DFT results

| crystal | space group | functional | remark | result |
|---|---|---|---|---|
| Ruddlesden–Popper Cs2SnI2Cl2 | - | DFT-r2SCAN | - | electronic permittivity by r2SCAN 4.06 |
| europium nickel rhodium iodide (Eu2NiRhI) | #187 | r2SCAN+rVV10 | - | formation energy -0.8 eV per atom |
| GaN with 48% AlN, doped with 10^15.2 cm⁻³ Mg, grown at 1400 °C with anion share 1 and 10^0 bar of hydrogen, annealed at 900 °C | - | VASP (PBEsol with hybrid band edges) | hydrogen from H2 or its compound with the anion, whichever gives it the lower chemical potential | acceptor level 0.860 eV |
| fluorite-type barium dibromide | #225 | G₀W₀@r2SCAN, before the exciton | - | calculated band gap by G0W0, before the exciton 7.04 eV |
| Na3TaI2F6 | P-3 | DFT-r2SCAN | - | magnetic moment 0.0 μB per atom |
| 10^18.16 cm⁻³ Zn-doped GaSb from growth at 400 °C and anion share 0.7 | - | VASP (PBEsol) | in holes, at the solubility limit | log10 of the doping limit per cm³ 20.55 |
| potassium lanthanum beryllium oxide (KLaBe3O5) | #143 | r2SCAN+rVV10 | - | formation energy -2.9 eV per atom |
| Si: silicon with 2 Pt and 2 H added, structure dd1144 | - | Our DFT code (PBEsol) | - | energy from the start 0.14 eV |
| 10^19 cm⁻³ Al-doped germanium grown at a temperature of 800 °C | - | VASP (PBEsol with hybrid band edges) | - | log10 of the holes per cm³ 19.00; acceptor level 0.00694 eV; log10 of the solubility per cm³ 20.35; supersaturation -0.649 eV |
| yttrium scandium ruthenium hydride (Y2Sc2Ru3H2) | #139 | DFT-r2SCAN | - | calculated band gap 0.0 eV |
| Li3(SO4)F | #129 | DFT-r2SCAN | - | formation energy -2.3 eV per atom |
| AcRh2 | Fd-3m | DFT-r2SCAN | - | density 12.09 g/cm³; energy above competing phases -39 meV/atom; cohesive energy 5.39 eV/atom; states at Fermi level 0.45 per eV per atom |
| barium lutetium oxide (BaLu2O4) | #62 | DFT-r2SCAN | - | density 8.82 g/cm³; energy above competing phases -1 meV/atom; cohesive energy 6.73 eV/atom |
| O in Al40Ga5In2B1N48 | - | VASP (PBEsol, Makov-Payne) | - | (+/−) depth -0.325 eV; optical ionisation energy 1.17 eV |
| lithium lanthanum thorium telluride (LiLa2Th2Te5) | #166 | r2SCAN+rVV10 | - | density 7.28 g/cm³; energy above competing phases 60 meV/atom; cohesive energy 5.00 eV/atom; states at Fermi level 0.73 per eV per atom |
| ordered Na0.5Li0.5SrH3 | #14 | DFT-r2SCAN | - | formation energy -0.5 eV per atom |